Calculated properties

## tetragonal IrAl5 [I4/mcm], neutral Al_i defect, Ir-rich environment, 24 atoms per supercell
r²SCAN+SOC results
E_form: 2.01 eV

## monoclinic ScGa2AlO6 [C2/c]
MACE-MPA-0 (machine-learned potential) results
bulk modulus B: 161 GPa

## monoclinic Sn3Si3C4Ge2 [Cm]
r²SCAN results
V/N: 16.5 A^3/atom

## TaRu [Cmmm], (100) surface, 12.2 Å film
PBEsol results
electron work function: 4.49 eV

## TiPd2In [Fm-3m], (110) surface, 9.0 Å film
HISS+SOC results
density of states within about 0.2 eV of the Fermi energy: 0.468 states/eV per atom

## YVO4 [I41/amd], Se substituting for V, 1 in 6
r²SCAN+rVV10 results
energy of substitution: 8.34 eV

## orthorhombic Al6P5As [C222]
LDA results
remark: doubtful: it includes the strain energy of another functional's geometry
heat of formation: -0.61 eV/atom

## BaInBi4 [F-43m]
r²SCAN+SOC results
remark: doubtful
density of states within about 0.4 eV of the Fermi energy: 0.468 states/eV per atom

## ScNiAl5 [P4/mmm]
PBEsol+DMFT results
largest long-lived d-shell local moment in the paramagnetic state: 0.027 Bohr magnetons
max. d-shell μ_inst: 0.949 Bohr magnetons
quasiparticle mass enhancement: 1.026

## tetragonal Zr2Ti2CrN5 [I4/mmm]
r²SCAN results
cell length a: 3.119 Å
unit cell dimension c: 21.88 Å

## orthorhombic ScGaAl [Pnma], (001)-oriented surface, t_film = 7.9 Å
PBEsol results
calculated bandgap: 0.00 eV

## defect chalcopyrite HgAl2S4
r²SCAN results
calculated widest gap in the density of states around E_F: 2.492 eV
calculated electronic gap between occupied and empty levels: 2.492 eV

## Cd4SeTe2S [Pm]
Stillinger-Weber (force field) results
V/N: 29.9 A^3/atom

## rhombohedral Sn3Si4Ge7 [R3], Sb_Ge defect (site 2 of 3), 1-in-14 replacement
PET-OMat-S (machine-learned potential) results
energy of substitution: 0.47 eV

## monoclinic PtPdIn [C2/m], neutral v_Pt defect (next to 6 In, 4 Pd and 2 Pt), calculated in a cell of 36 atoms
HSE06 results
density of states within about 0.4 eV of the Fermi energy: 0.274 states/eV per atom

## rhombohedral Cd3Zn2S2Te3 [R3m]
r²SCAN+D3(BJ)+SOC results
remark: doubtful: the gap is so narrow that the bands may be crossed or inverted
calculated minimum direct band gap: 0.114 eV

## monoclinic KAgInCl6 [C2]
r²SCAN results
V/N: 29.3 A^3/atom

## trigonal HfZrAsP [P-3m1]
r²SCAN results
density of states within about 0.2 eV of the Fermi energy: 0.256 states/eV per atom

## cubic ordered LuSe0.75S0.25 [Pm-3m]
PET-MAD-S 1.6 (machine-learned potential) results
V/N: 21.5 A^3/atom

## orthorhombic MoRu3Ni2 [Amm2]
PET-OMat-S (machine-learned potential) results
bulk modulus B: 250 GPa

## trigonal Ti6Al2N [P-3m1], Ga_Al defect, 1-in-6 replacement
r²SCAN results
cell length a: 5.773 Å
unit cell dimension c: 4.692 Å
avg. dopant–NN distance (12 neighbors): 2.877 Å
relative change in mean atomic volume: -0.390 %

## aluminium arsenide, neutral v_Al defect, calculated in a cell of 54 atoms
r²SCAN results
remark: doubtful: the moment doesn't fit the electron count, so bands are partly filled on this k-mesh
total magnetic moment per cell: 1.249 Bohr magnetons
largest single-site spin moment (m_max): 0.133 Bohr magnetons

## Mn6AlGa2B6 [C2/m]
PBEsol+DMFT results
largest long-lived d-shell local moment in the paramagnetic state: 0.533 Bohr magnetons
max. d-shell μ_inst: 1.919 Bohr magnetons
quasiparticle mass enhancement: 1.669

## monoclinic Ga6AlN7 [Cm], neutral v_Ga defect (site 3 of 6), pure-element reservoirs, 28-atom supercell
r²SCAN+rVV10 results
E_form: 7.54 eV

## rhombohedral MgHg3S3Se [R3m]
HISS+SOC results
calculated bandgap: 0.70 eV

## SrNi4P2 [P42/mnm]
PBEsol+DMFT results
largest long-lived d-shell local moment in the paramagnetic state: 0.106 Bohr magnetons
max. d-shell μ_inst: 1.001 Bohr magnetons
quasiparticle mass enhancement: 1.445

## orthorhombic ordered NbAs0.375P0.625 [Pmm2], Sb_P defect (site 3 of 5), x_Sb = 10%
r²SCAN results
density of states within about 0.4 eV of the Fermi energy: 0.260 states/eV per atom

## monoclinic MnCo2InN [P2/m], Bi_In defect, 1-in-6 replacement
HSE06 results
remark: not the ground state; doubtful: the cells may be in different spin or electronic states, so their differences needn't come from the stated change
density of states within about 0.4 eV of the Fermi energy: 0.180 states/eV per atom
near-E_F spin polarization: 21.07 %
total magnetic moment per cell: 37.99 Bohr magnetons

## orthorhombic InSbTe3 [Pnma], two-dimensional (2D) nanosheet, 4 layers thick
BEEF-vdW results
E_vac − E_CBM: 4.61 eV

## monoclinic Fe2Pd4Ni5 [C2/m]
r²SCAN results
volumetric mass density: 10.02 g cm⁻³
mean nearest-neighbor separation: 2.524 Å
cell length a: 13.28 Å
lattice constant b: 3.648 Å
unit cell dimension c: 5.898 Å
conventional unit-cell parameter β: 105.5 deg

## cubic Rh3Ni [Pm-3m]
v2-sregTM results
density of states within about 0.2 eV of the Fermi energy: 1.100 states/eV per atom
near-E_F spin polarization: -18.50 %
largest single-site spin moment (m_max): 0.891 Bohr magnetons

## cubic Fe3Ge [Pm-3m], Co_Ge defect, 1-in-8 replacement
PBEsol results
density of states within about 0.4 eV of the Fermi energy: 0.855 states/eV per atom
near-E_F spin polarization: -35.00 %
largest single-site spin moment (m_max): 2.248 Bohr magnetons